Simulation summary

We ran DFT (r2SCAN) on GdBi2O4I [P4/mmm, no. 123] and found that its average phonon frequency of the Gd atoms is 127 cm-1, its average phonon frequency of the Bi atoms is 110 cm-1, its average phonon frequency of the O atoms is 376 cm-1 and its average phonon frequency of the I atoms is 71 cm-1.

When BaGe2F6 [C2/c, no. 15] is calculated with DFT (r2SCAN), the average phonon frequency of the Ba atoms is 96 cm-1, the average phonon frequency of the Ge atoms is 183 cm-1 and the average phonon frequency of the F atoms is 260 cm-1.

When K2LiBO3 [C2, no. 5] is calculated with DFT (r2SCAN), the average phonon frequency of the K atoms is 134 cm-1, the average phonon frequency of the Li atoms is 462 cm-1, the average phonon frequency of the B atoms is 881 cm-1 and the average phonon frequency of the O atoms is 432 cm-1.

When SrTb2O4 [Pnma, no. 62] is calculated with DFT (r2SCAN), the average phonon frequency of the Sr atoms is 138 cm-1, the average phonon frequency of the Tb atoms is 144 cm-1 and the average phonon frequency of the O atoms is 372 cm-1.

When NaAgPbBr4 [Imma, no. 74] is calculated with r²SCAN+rVV10, the average phonon frequency of the Na atoms is 151 cm-1, the average phonon frequency of the Ag atoms is 66 cm-1, the average phonon frequency of the Pb atoms is 61 cm-1 and the average phonon frequency of the Br atoms is 90 cm-1.

We ran DFT (r2SCAN) on Rb4(O2)3 [P1, no. 1] and found that its average phonon wavenumber is 194 cm-1, its Debye temperature Θ_D based on the mean phonon frequency ⟨ω⟩ is 373 K, its max. phononic bandgap width is 548 cm-1, its phonon zero-point energy E_ZP is 36.2 meV atom⁻¹ and its gravimetric heat capacity at constant volume (298 K) is 0.511 kJ/(kg K).

We ran DFT (r2SCAN) on Ba2AlRuO6 [R-3m] and found that its average phonon frequency of the Ba atoms is 108 cm-1, its average phonon frequency of the Al atoms is 376 cm-1, its average phonon frequency of the Ru atoms is 269 cm-1 and its average phonon frequency of the O atoms is 414 cm-1.

When BiSe2 [C2/m, no. 12] is calculated with r²SCAN+rVV10, the average phonon frequency of the Bi atoms is 75 cm-1 and the average phonon frequency of the Se atoms is 130 cm-1.

When La5Ta2O12 [C2/m, no. 12] is calculated with DFT (r2SCAN), the average phonon frequency of the La atoms is 141 cm-1, the average phonon frequency of the Ta atoms is 163 cm-1 and the average phonon frequency of the O atoms is 383 cm-1.

When ilmenite ZnSnO3 is calculated with DFT (r2SCAN), the average phonon frequency of the Zn atoms is 164 cm-1, the average phonon frequency of the Sn atoms is 212 cm-1 and the average phonon frequency of the O atoms is 448 cm-1.

When Li2FeBr4 [Cmmm, no. 65] is calculated with r²SCAN+U, the average phonon frequency of the Li atoms is 206 cm-1, the average phonon frequency of the Fe atoms is 145 cm-1 and the average phonon frequency of the Br atoms is 101 cm-1.

When La2YInO6 [P21/c, no. 14] is calculated with DFT (r2SCAN), the average phonon frequency of the La atoms is 127 cm-1, the average phonon frequency of the Y atoms is 206 cm-1, the average phonon frequency of the In atoms is 177 cm-1 and the average phonon frequency of the O atoms is 359 cm-1.